Simulation summary

formula	symmetry	method	remark	highest phonon wavenumber at q = 0 (without LO–TO splitting) [1/cm]
HfGe	Fm-3m	PET-OMAD-S (machine-learned potential)	without LO-TO splitting	228